When K<sub>2</sub>NaP (R3m) is calculated with r2SCAN meta-GGA, the ρ<sub>calc</sub> is 1.81 g/cc, the decomposition energy (negative if stable) is 49 meV atom⁻¹ and the cohesive energy per atom is 1.90 eV/atom.

We ran Boltzmann equation in r²SCAN+rVV10 on Zn2InPSe2 (P3m1) (temperature: 300) and found that its isotropically averaged lattice contribution to the thermal conductivity at 300 K (vdW-corrected r2SCAN) is 13.8 W m⁻¹ K⁻¹, its smallest eigenvalue of the κ<sub>L</sub> tensor at 300 K (r2SCAN-BTE) is 12.50 W m⁻¹ K⁻¹, its κ<sub>L</sub> anisotropy (max/min) at 300 K from the r²SCAN phonon BTE is 1.16, its average phonon linewidth-to-frequency ratio at 300 K from the Boltzmann transport equation with r2SCAN is 0.88 % and its r2SCAN BTE coherent share of κ<sub>lat</sub> at 300 K is 0.84 %.

When Mg<sub>2</sub>Pt<sub>3</sub>O<sub>8</sub> (R-3m) is calculated with r2SCAN meta-GGA, the K<sub>0</sub> is 133 GPa.

When VAsO<sub>3</sub> (R-3) (temperature: 300) is calculated with Boltzmann equation in r²SCAN+rVV10, the mode-averaged phonon linewidth normalized by frequency at 300 K in r2SCAN with van der Waals corrections is 1.0 % and the r2SCAN BTE coherent share of κ<sub>lat</sub> at 300 K is 0.58 %.